1. Sc-Ir-Al compound Sc2IrAl (space group #123): hybrid DFT (HSE06) mean magnitude of the group velocity on the Fermi surface 9.005 10⁵ m/s